{"formula": "Hg2Zn4S3Se3", "sg": "P3m1", "case": "-2% uniaxial strain along [0001]", "xc": "GLLB-SC", "computed smallest direct gap [eV]": 1.373}
{"formula": "Sr₃S₂Se", "sg": "P-3m1", "xc": "HSE", "computed smallest direct gap [eV]": 3.698}
{"formula": "Y₂Se₃", "sg": "Fddd", "xc": "HSE", "computed smallest direct gap [eV]": 2.211}
{"formula": "MgCd2Hg2Te5", "sg": "R3m", "case": "-1% biaxial strain in the (0001) plane", "xc": "GGA-PBEsol", "remark": "doubtful: the gap is so narrow that the bands may be crossed or inverted", "computed smallest direct gap [eV]": 0.103}
{"formula": "MgLa2SiO6", "sg": "R-3", "xc": "HSE", "computed smallest direct gap [eV]": 5.642}
{"formula": "InNaCs₂I₄", "sg": "P2/m", "case": "under biaxial strain of +3% in the (001) plane", "xc": "HSE", "computed smallest direct gap [eV]": 3.630}
{"formula": "Pb5S3Se2", "sg": "R-3m", "xc": "CAM-B3LYP", "computed smallest direct gap [eV]": 3.191}
{"formula": "Zn₄MgS₂Se₃", "sg": "R3m", "xc": "HSE", "computed smallest direct gap [eV]": 2.625}